Computed values

According to HSE06 on r²SCAN geometries, an In atom (neighbours O at 2.06, 2.08, 2.08, 2.17 and 2.18 Å; nearest metal In at 3.27 Å; 2.61 Å from the defect) at interstitial H (charge +1; as a hydroxyl; nearest metals In at 2.5 Å, In at 2.6 Å, In at 2.7 Å, Ga at 2.8 Å and Ga at 2.8 Å) in a-In-Ga-O (cation ratio In:Ga = 1:1) (remark: such values missed their lab check, which had only other elements; a learned potential made the glass; includes a lasting rearrangement of the glass) has a nuclear quadrupole interaction constant C_Q(¹¹⁵In) of 189 MHz and a quadrupolar asymmetry parameter η_Q of 0.47.
According to DFT (r2SCAN), diamond (Fd-3m) with N_C defects at a concentration of 5.5×10²¹ cm⁻³ (site fraction 3.12%) (neutral dopants in a periodic supercell, lattice constants fixed at the undoped r2SCAN values, 3m site symmetry, without SOC) (remark: not checked against measurements) has a change in VBM energy due to doping, with the host atom cores as reference of -0.084 eV, a fraction of spectral weight preserved at the valence band edge of 93 %, a N character at the top of the valence band of 6.5 %, a difference in valence band edge energy between spin channels (minority minus majority) of 0.068 eV, a CBM energy of the doped crystal relative to the pristine CBM, after alignment at the host cores of -0.179 eV and a CBM spectral weight of 69 %.